DFT results

1. oxygen vacancy near the interface between Al2O3 and In-terminated InP(001), 3.5 Å into the amorphous Al2O3 from interface 1, the upper cation-terminated (001) face of InP against Al2O3, at a site bonded to 3 Al: TASK (remark: one site in one model; one charge is only metastable; includes a wider rearrangement of the stack; a lower structure may be missing; the same calculation in HSE06 missed its lab check) transition level above valence band of InP (+2/+1) 2.67 eV